Calculated properties

With r2SCAN+rVV10, we obtain for the etch step (*Si)2(*SiH)Si• + F2(g) → (*Si)2(*SiH)SiF + F(g) (the dangling bond taking F from F2) on (100) silicon with a 2×1 dimer reconstruction and every dimer atom singly H-terminated (A$_{cell}$ = 1.18 nm²) (remark: this method missed its lab check on barriers; no saddle was found; other bonds change too; semilocal DFT tends to lower or remove radicals' barriers) an overall energy barrier (largest increase from any state to a subsequent one, including desorption) of 4.03 eV.